Al at the Σ9 (114)[1-10] symmetric tilt grain boundary in fcc Cu, most stable site, one solute atom per 1.08 nm² by r2SCAN → smallest Al-Cu spacing around the Al solute 2.55 Å, Bader charge of the Al solute 1.46 e, V_Vor(Al solute) 12.8 Å3
aluminum at the coincidence-lattice interface of copper (111) with the titanium-terminated (111) face of TiN, preferred site, area per solute 0.66 nm², surface cell ratio 4:3, relative rotation 30°, residual TiN strain -2.4% / -2.4% by r2SCAN (remark: an idealized interface, with no sites tried inside the TiN) → smallest Al-Cu spacing around the Al solute 2.41 Å, smallest Al-Ti spacing around the Al solute 2.81 Å, Bader charge of the Al solute 1.15 e, Hirshfeld spin moment of the Al solute 0.00 μB, V_Vor(Al solute) 12.5 Å3